Computed values

At the DFT-r2SCAN level, Ag2 Be1 S4 Si1 (P1) shows a ΔE$_{f}$ of -0.63 eV atom⁻¹. At the BEEF-vdW level, Ta$_{4}$Ag (I4/m) shows a ΔE$_{f}$ of 0.22 eV atom⁻¹.